Calculated properties

| Crystal | Case | Method | Remark | Result |
|---|---|---|---|---|
| β-Si3N4 (0001) with surface densities of 6.0 nm⁻² for NH2 and 6.0 nm⁻² for NH | N atom (in NH; bonded to H, and to N and Si of the surface) of reacted NH (turned into H3N2 (with NH2 from the slab, on Si)), surface coverage 0.67 nm⁻² | HSE06 ΔSCF on r²SCAN+rVV10 geometries | its lab check passed, but had no case like this; other products may be lower | N 1s XPS binding energy referred to the vacuum level of the surface before adsorption and calibrated to a single measured peak 402.73 eV; ΔBE(N 1s) vs. the substrate peak 2.30 eV |
| amorphous SiO2 with 4.1 Si-CH3 groups/nm² | N atom (in a molecule with no bond to the surface; bonded to 2 C and Hf; one of 3 alike) of intact adsorbed HfCp(NMe2)3, surface coverage 0.69 nm⁻² | r²SCAN ΔSCF on r²SCAN+rVV10 geometries | its lab check passed, but had no case like this; one small patch, and a learned potential made the glass | N 1s XPS binding energy referred to the vacuum level of the surface before adsorption and calibrated to a single measured peak 402.11 eV |